Computed values

Q: What does r2SCAN with HSE06 band edges give for a substitutional Pd impurity at the Te site (PdTe) in paratellurite (tellurium dioxide)?
A: The ZPL energy for electron capture by the -1 charge state is 2.57 eV, the d_FC (electron capture, initial charge state -1) is 0.97 eV, the average phonon energy for electron capture in charge state -1 is 49 meV, the lower limit of the Huang-Rhys parameter for electron capture at q = -1 is 19.6, the classical nonradiative multiphonon (NMP) barrier for electron capture in charge state -1 is 0.66 eV and the full width at half maximum of the emission band at 300 K for electron capture at charge -1 is 0.60 eV.

Task: estimate the DD-RSH-CAM result for a substitutional Ge impurity at the Mg site (GeMg) in CdMg₃Te₄ (P4̄3m) (ordered alloy).
Answer: ZPL energy for electron capture by the +1 charge state 1.91 eV, d_FC (electron capture, initial charge state +1) 0.37 eV, average phonon energy for electron capture in charge state +1 20 meV, lower limit of the Huang-Rhys parameter for electron capture at q = +1 19.1, classical nonradiative multiphonon (NMP) barrier for electron capture in charge state +1 1.59 eV and PL peak position for radiative electron capture by the +1 charge state 1.54 eV

Task: estimate the DD-RSH-CAM result for Sn on S's site in Ge4SeS3 (P-1) (an ordered alloy, on the 2i site with 3 Ge neighbours at a mean 2.43 Å) (remark: a charge may not be stable).
Answer: zero-phonon line energy E_ZPL for capture of a hole by the defect with charge -1 0.90 eV, reorganization energy for hole capture by the q = -1 defect 0.25 eV, mean energy of the phonons coupled to hole capture by a centre of charge -1 18 meV, Huang–Rhys factor (lower bound) for hole capture in the -1 charge state 14.0, classical barrier for nonradiative hole capture in charge state -1 0.42 eV and luminescence peak if a centre of charge -1 captures a hole radiatively 0.65 eV

Q: What does r2SCAN with HSE06 band edges give for a substitutional Ru impurity at the Mg site (RuMg) in ZnMgO₂ (Pmc2₁) (ordered alloy)?
A: The zero-phonon line energy E_ZPL for capture of a hole by the defect with charge 0 is 2.94 eV, the reorganization energy for hole capture by the q = 0 defect is 1.00 eV, the mean energy of the phonons coupled to hole capture by a centre of charge 0 is 49 meV, the Huang–Rhys factor (lower bound) for hole capture in the 0 charge state is 20.4, the classical barrier for nonradiative hole capture in charge state 0 is 0.94 eV and the photoluminescence linewidth at 300 K for recombination of a valence-band hole with the defect in charge state 0 is 0.61 eV.